perovskite PbTiO3 with 1 Zr for Ti in 8 formula units (stress-free, space group P4mm, pseudocubic axes a ≤ b ≤ c) was studied in DFT (LDA) (remark: the same calculation in r2SCAN+rVV10 missed its lab check; functionals give different forms of the perovskite cell; the cell is polar, so this may be a frozen ferroelectric's response), where its soft-mode frequency along the a axis equals 63 cm-1, its soft-mode frequency along the b axis equals 63 cm-1, its c-axis soft-mode frequency equals 145 cm-1, its a-axis soft-mode contribution normalized to the a-axis ionic dielectric constant equals 0.15, its soft-mode fraction of the ionic dielectric constant along b equals 0.15 and its soft-mode fraction of the ionic dielectric constant along c equals 0.45.

Ruddlesden-Popper Sr4Ti3O10 with 2 Pb for Sr in 2 formula units (lowest arrangement found, stress-free, space group P-1, the ideal Ruddlesden-Popper cell's axes a ≤ b) was studied in r2SCAN+rVV10 (remark: this method missed its lab check; functionals disagree on whether it's polar), where its soft-mode frequency along the a axis equals 87 cm-1, its soft-mode frequency along the b axis equals 38 cm-1, its c-axis soft-mode frequency equals 70 cm-1, its a-axis soft-mode contribution normalized to the a-axis ionic dielectric constant equals 0.52, its soft-mode fraction of the ionic dielectric constant along b equals 0.82 and its soft-mode fraction of the ionic dielectric constant along c equals 0.29.

Within DFT (PBEsol), perovskite SrTiO3 with 6 Ba for Sr and 6 Zr for Ti in 8 formula units (one quasi-random cell, stress-free, space group Cm, pseudocubic axes a ≤ b ≤ c) (remark: the same calculation in r2SCAN+rVV10 missed its lab check; the cell is polar, so this may be a frozen ferroelectric's response; omits the quantum motion that keeps real SrTiO3 non-polar) is found to have a soft-mode frequency along the a axis of 107 cm-1, a soft-mode frequency along the b axis of 107 cm-1, a c-axis soft-mode frequency of 63 cm-1, an a-axis soft-mode contribution normalized to the a-axis ionic dielectric constant of 0.11, a soft-mode fraction of the ionic dielectric constant along b of 0.11 and a soft-mode fraction of the ionic dielectric constant along c of 0.20.

Within r2SCAN+rVV10, Na/F co-doped BaZrO3 perovskite (1 Na replacing Ba and 1 F replacing O per 8 f.u.) (lowest arrangement found, stress-free, space group Amm2, pseudocubic axes a ≤ b ≤ c) (remark: this method missed its lab check) is found to have a soft-mode frequency along the a axis of 35 cm-1, a soft-mode frequency along the b axis of 35 cm-1, a c-axis soft-mode frequency of 49 cm-1, an a-axis soft-mode contribution normalized to the a-axis ionic dielectric constant of 0.16, a soft-mode fraction of the ionic dielectric constant along b of 0.16 and a soft-mode fraction of the ionic dielectric constant along c of 0.36.

the perovskite phase of LaLuO3 ((110) film at -2% biaxial strain, space group Pnma, pseudocubic axes a ≤ b) was studied in DFT (LDA) (remark: the same calculation in r2SCAN+rVV10 missed its lab check; r2SCAN+rVV10 missed a lab check of how strain shifts anatase's soft mode), where its soft-mode frequency along the a axis equals 138 cm-1, its soft-mode frequency along the b axis equals 138 cm-1, its c-axis soft-mode frequency equals 93 cm-1, its a-axis soft-mode contribution normalized to the a-axis ionic dielectric constant equals 0.17, its soft-mode fraction of the ionic dielectric constant along b equals 0.17 and its soft-mode fraction of the ionic dielectric constant along c equals 0.26.

Within r2SCAN+rVV10, rutile TiO2 with 3 Ti replaced by P and 1 by Li in a supercell of 16 formula units (lowest arrangement found, stress-free, space group P1, the ideal rutile cell's axes a ≤ b) (remark: this method missed its lab check; the rutile cell can't hold a distortion that may lower it; the cell is polar, so this may be a frozen ferroelectric's response; undoped rutile TiO2 comes out much too soft) is found to have a soft-mode frequency along the a axis of 82 cm-1, a soft-mode frequency along the b axis of 82 cm-1, a c-axis soft-mode frequency of 118 cm-1, an a-axis soft-mode contribution normalized to the a-axis ionic dielectric constant of 0.12, a soft-mode fraction of the ionic dielectric constant along b of 0.17 and a soft-mode fraction of the ionic dielectric constant along c of 0.08.

rutile-phase TiO2 containing 2 In in place of Ti and 1 vacant O site per 24 formula units (lowest arrangement found, stress-free, space group P1, the ideal rutile cell's axes a ≤ b) was studied in DFT (PBEsol) (remark: the same calculation in r2SCAN+rVV10 missed its lab check; the rutile cell can't hold a distortion that may lower it; the cell is polar, so this may be a frozen ferroelectric's response; undoped rutile TiO2 comes out much too soft), where its soft-mode frequency along the a axis equals 29 cm-1, its soft-mode frequency along the b axis equals 29 cm-1, its c-axis soft-mode frequency equals 29 cm-1, its a-axis soft-mode contribution normalized to the a-axis ionic dielectric constant equals 0.41, its soft-mode fraction of the ionic dielectric constant along b equals 0.36 and its soft-mode fraction of the ionic dielectric constant along c equals 0.55.

a (111) superlattice of rock-salt MgO and BeO (4 and 2 cation planes in turn, stress-free, space group P21/m, pseudocubic axes a ≤ b ≤ c) was studied in DFT (LDA) (remark: the same calculation in r2SCAN+rVV10 missed its lab check), where its soft-mode frequency along the a axis equals 447 cm-1, its soft-mode frequency along the b axis equals 447 cm-1, its c-axis soft-mode frequency equals 352 cm-1, its a-axis soft-mode contribution normalized to the a-axis ionic dielectric constant equals 0.14, its soft-mode fraction of the ionic dielectric constant along b equals 0.14 and its soft-mode fraction of the ionic dielectric constant along c equals 0.36.

Within DFT (LDA), Na/F co-doped BaTiO3 perovskite (1 Na replacing Ba and 1 F replacing O per 8 f.u.) (lowest arrangement found, stress-free, space group Cm, pseudocubic axes a ≤ b ≤ c) (remark: the same calculation in r2SCAN+rVV10 missed its lab check; functionals give different space groups; the cell is polar, so this may be a frozen ferroelectric's response) is found to have a soft-mode frequency along the a axis of 76 cm-1, a soft-mode frequency along the b axis of 76 cm-1, a c-axis soft-mode frequency of 89 cm-1, an a-axis soft-mode contribution normalized to the a-axis ionic dielectric constant of 0.32, a soft-mode fraction of the ionic dielectric constant along b of 0.32 and a soft-mode fraction of the ionic dielectric constant along c of 0.13.

a rutile (101) TiO2/ZrO2 SL (1 and 3 cation planes in turn, stress-free, space group Pc, the ideal rutile cell's axes) was studied in DFT (PBEsol) (remark: the same calculation in r2SCAN+rVV10 missed its lab check; the cell is polar, so this may be a frozen ferroelectric's response; undoped rutile TiO2 comes out much too soft), where its soft-mode frequency along the a axis equals 195 cm-1, its soft-mode frequency along the b axis equals 178 cm-1, its c-axis soft-mode frequency equals 204 cm-1, its a-axis soft-mode contribution normalized to the a-axis ionic dielectric constant equals 0.44, its soft-mode fraction of the ionic dielectric constant along b equals 0.32 and its soft-mode fraction of the ionic dielectric constant along c equals 0.18.